Calculations on C₆H₅N₃ binding to [Hg(H₂O)₆]²⁺ in water (giving [Hg(C₆H₅N₃)(H₂O)₅]²⁺ + H₂O) (ligand, in any protonation state: benzotriazole) with r2SCAN-D4/SMD//B3LYP-D4 with 12 explicit outer waters (remark: the same calculation in ωB97M-V/SMD missed its lab check; the method's mean absolute error on like measurements is 2.9 log units) yield a log K for binding at 25 °C of 3.9.

Calculations on the aqueous complexation reaction [Ce(C₂H₄O₂)(OH)(H₂O)₇]³⁺ + C₂H₃O₂⁻ = [Ce(C₂H₃O₂)₂(H₂O)₆]²⁺ + 2 H₂O (ligand, in any protonation state: acetate) with LC-ωPBE-D3(BJ)/SMD//B3LYP-D4 with no outer waters (remark: the same calculation in ωB97M-V/SMD missed its lab check; the method's mean absolute error on like measurements is 10.4 log units) yield a log K for binding at 25 °C of 12.9.

With r2SCAN-D4/SMD//B3LYP-D4 with 12 explicit outer waters, we obtain for the displacement of one H₂O from [Cu(H₂PO₄)₂(H₂O)₃] by H₂PO₄⁻ to yield [Cu(H₂PO₄)₃(H₂O)₂]⁻ in water (ligand, in any protonation state: phosphate) (remark: the same calculation in ωB97M-V/SMD missed its lab check; the method's mean absolute error on like measurements is 2.9 log units; a species may have a lower form) a log K for binding at 25 °C of 1.8.

With LC-ωPBE-D3(BJ)/SMD//B3LYP-D4 with no outer waters, we obtain for the aqueous equilibrium [Ce(H2O)8]³⁺ + C2H6O7P2²⁻ ⇌ [Ce(C2H6O7P2)(H2O)6]⁺ + 2 H2O (ligand, in any protonation state: 1-hydroxyethane-1,1-diphosphonate) (remark: the same calculation in ωB97M-V/SMD missed its lab check; the method's mean absolute error on like measurements is 10.4 log units) a log K for binding at 25 °C of 16.0.

Calculations on the aqueous complexation reaction [Rh(H₂O)₆]³⁺ + C₅H₇O₂⁻ = [Rh(C₅H₇O₂)(H₂O)₄]²⁺ + 2 H₂O (ligand, in any protonation state: acetylacetonate) with PBE0-D3(BJ)/SMD//B3LYP-D4 with no outer waters (remark: the same calculation in ωB97M-V/SMD missed its lab check; the method's mean absolute error on like measurements is 10.0 log units) yield a log K for binding at 25 °C of 30.8.

Calculations on the complexation reaction [RhCl₃(H₂O)₃] + Cl⁻ ⇌ [RhCl₄(H₂O)₂]⁻ + H₂O in aqueous solution with ωB97M-V/C-PCM//B3LYP-D4 with no outer waters (remark: the same calculation in ωB97M-V/SMD missed its lab check) yield a log K for binding at 25 °C of 6.9.

With PBE0-D3(BJ)/SMD//B3LYP-D4 with 12 explicit outer waters, we obtain for [Ga(C₃H₄N₂)₂(H₂O)₄]^3+ + C₃H₄N₂ <=> [Ga(C₃H₄N₂)₃(H₂O)₃]^3+ + H₂O (aqueous) (ligand, in any protonation state: imidazole) (remark: the same calculation in ωB97M-V/SMD missed its lab check; the method's mean absolute error on like measurements is 3.3 log units) a log K for binding at 25 °C of 4.2.

With LC-ωPBE-D3(BJ)/SMD//B3LYP-D4 with no outer waters, we obtain for the conversion of [Cu(H₂O)₄]⁺ plus C₁₀H₈N₂ to [Cu(C₁₀H₈N₂)(H₂O)₂]⁺ plus 2 H₂O in aqueous medium (ligand, in any protonation state: 2,2′-bipyridine) (remark: the same calculation in ωB97M-V/SMD missed its lab check; the method's mean absolute error on like measurements is 10.4 log units) a log K for binding at 25 °C of 13.1.

With ωB97M-V/SMD//B3LYP-D4 with 12 explicit outer waters, we obtain for the aqueous equilibrium [Zn(H2PO4)2(H2O)3] + H2PO4⁻ ⇌ [Zn(H2PO4)3(H2O)3]⁻ (ligand, in any protonation state: phosphate) (remark: this method missed its lab check; the method's mean absolute error on like measurements is 2.5 log units) a log K for binding at 25 °C of -1.0 and a ΔG°_rxn(25 °C) of 5.8 kJ mol⁻¹.

With LC-ωPBE-D3(BJ)/SMD//B3LYP-D4 with no outer waters, we obtain for the displacement of one H₂O from [Ag(C₂H₂N₃)(H₂O)] by C₂H₂N₃⁻ to yield [Ag(C₂H₂N₃)₂]⁻ in water (ligand, in any protonation state: 1,2,4-triazole) (remark: the same calculation in ωB97M-V/SMD missed its lab check; the method's mean absolute error on like measurements is 10.4 log units) a log K for binding at 25 °C of 10.7.

With r2SCAN-D4/SMD//B3LYP-D4 with 12 explicit outer waters, we obtain for the displacement of 3 H₂O from [Co(H₂O)₆]²⁺(aq) by C₅H₇NO₄²⁻(aq) to form [Co(C₅H₇NO₄)(H₂O)₃](aq) (ligand, in any protonation state: L-glutamate) (remark: the same calculation in ωB97M-V/SMD missed its lab check; the method's mean absolute error on like measurements is 2.9 log units) a log K for binding at 25 °C of 11.1.

With ωB97M-V/SMD//B3LYP-D4 with no outer waters, we obtain for the binding of the C₆H₁₂NO₄⁻ anion to [Cu(H₂O)₆]²⁺ yielding [Cu(C₆H₁₂NO₄)(H₂O)₂]⁺ + 4 H₂O in water (ligand, in any protonation state: bicinate) (remark: this method missed its lab check; the method's mean absolute error on like measurements is 9.3 log units) a log K for binding at 25 °C of 22.6 and a ΔG°_rxn(25 °C) of -128.9 kJ mol⁻¹.

Calculations on the formation of [Au(C₂H₃N₃)₂]⁺ from [Au(C₂H₃N₃)(H₂O)]⁺ and C₂H₃N₃ in aqueous solution with release of H₂O (ligand, in any protonation state: 1,2,4-triazole) with r2SCAN-D4/SMD//B3LYP-D4 with 12 explicit outer waters (remark: the same calculation in ωB97M-V/SMD missed its lab check; the method's mean absolute error on like measurements is 2.9 log units) yield a log K for binding at 25 °C of 6.7.

With r2SCAN-D4/SMD//B3LYP-D4 with 12 explicit outer waters, we obtain for [Ir(H₂O)₆]³⁺ + C₃H₃N₂⁻ ⇌ [Ir(C₃H₄N₂)(OH)(H₂O)₄]²⁺ + H₂O in water (ligand, in any protonation state: imidazole) (remark: the same calculation in ωB97M-V/SMD missed its lab check; the method's mean absolute error on like measurements is 2.9 log units) a log K for binding at 25 °C of 25.5.

Calculations on the displacement of 2 H₂O from aqueous [Ce(H₂O)₈]³⁺ by one C₂H₆O₂ to form [Ce(C₂H₆O₂)(H₂O)₆]³⁺ (ligand, in any protonation state: ethylene glycol) with PBE0-D3(BJ)/SMD//B3LYP-D4 with 12 explicit outer waters (remark: the same calculation in ωB97M-V/SMD missed its lab check; the method's mean absolute error on like measurements is 3.3 log units) yield a log K for binding at 25 °C of 3.6.

Calculations on aqueous complex formation ([Ba(H₂O)₉]^2+ + C₂H₃O₂^- = [Ba(C₂H₃O₂)(H₂O)₈]^+ + H₂O) (ligand, in any protonation state: acetate) with r2SCAN-D4/SMD//B3LYP-D4 with no outer waters (remark: the same calculation in ωB97M-V/SMD missed its lab check; the method's mean absolute error on like measurements is 10.1 log units) yield a log K for binding at 25 °C of 3.7.

With r2SCAN-D4/SMD//B3LYP-D4 with no outer waters, we obtain for the displacement of one H₂O from [Co(C₂H₃O₂)₂(H₂O)₄] by C₂H₃O₂⁻ to yield [Co(C₂H₃O₂)₃(H₂O)₃]⁻ in water (ligand, in any protonation state: acetate) (remark: the same calculation in ωB97M-V/SMD missed its lab check; the method's mean absolute error on like measurements is 10.1 log units) a log K for binding at 25 °C of 5.1.

With ωB97M-V/C-PCM//B3LYP-D4 with no outer waters, we obtain for the aqueous equilibrium [Ce(H2O)9]⁴⁺ + C5H7O2⁻ ⇌ [Ce(C5H7O2)(H2O)6]³⁺ + 3 H2O (ligand, in any protonation state: acetylacetonate) (remark: the same calculation in ωB97M-V/SMD missed its lab check) a log K for binding at 25 °C of 37.2.

With ωB97M-V/C-PCM//B3LYP-D4 with no outer waters, we obtain for the aqueous equilibrium [V(H2O)6]³⁺ + SO4²⁻ ⇌ [V(SO4)(H2O)5]⁺ + H2O (ligand, in any protonation state: sulfate) (remark: the same calculation in ωB97M-V/SMD missed its lab check) a log K for binding at 25 °C of 30.3.

With PBE0-D3(BJ)/SMD//B3LYP-D4 with no outer waters, we obtain for the aqueous equilibrium [Cu(C6H4N3)(H2O)] + C6H4N3⁻ ⇌ [Cu(C6H4N3)2]⁻ + H2O (ligand, in any protonation state: benzotriazole) (remark: the same calculation in ωB97M-V/SMD missed its lab check; the method's mean absolute error on like measurements is 10.0 log units) a log K for binding at 25 °C of 10.3.

With PBE0-D3(BJ)/SMD//B3LYP-D4 with 12 explicit outer waters, we obtain for the aqueous equilibrium [Co(H2O)6]³⁺ + C5H7O2⁻ ⇌ [Co(C5H7O2)(H2O)4]²⁺ + 2 H2O (ligand, in any protonation state: acetylacetonate) (remark: the same calculation in ωB97M-V/SMD missed its lab check; the method's mean absolute error on like measurements is 3.3 log units) a log K for binding at 25 °C of 19.7.

Calculations on the aqueous equilibrium [Pt(C2O4)(H2O)2] + C2O4²⁻ ⇌ [Pt(C2O4)2]²⁻ + 2 H2O (ligand, in any protonation state: oxalate) with PBE0-D3(BJ)/SMD//B3LYP-D4 with 12 explicit outer waters (remark: the same calculation in ωB97M-V/SMD missed its lab check; the method's mean absolute error on like measurements is 3.3 log units) yield a log K for binding at 25 °C of 4.7.

With r2SCAN-D4/SMD//B3LYP-D4 with 12 explicit outer waters, we obtain for the displacement of one H₂O from [Au(C₃H₄N₂)(OH)] by C₃H₃N₂⁻ to yield [Au(C₃H₃N₂)₂]⁻ in water (ligand, in any protonation state: imidazole) (remark: the same calculation in ωB97M-V/SMD missed its lab check; the method's mean absolute error on like measurements is 2.9 log units) a log K for binding at 25 °C of 9.7.

Calculations on ligand substitution in aqueous medium according to [Cd(C₂H₃O₂)(H₂O)₆]⁺ + C₂H₃O₂⁻ → [Cd(C₂H₃O₂)₂(H₂O)₃] + 3 H₂O (ligand, in any protonation state: acetate) with LC-ωPBE-D3(BJ)/SMD//B3LYP-D4 with no outer waters (remark: the same calculation in ωB97M-V/SMD missed its lab check; the method's mean absolute error on like measurements is 10.4 log units) yield a log K for binding at 25 °C of 10.5.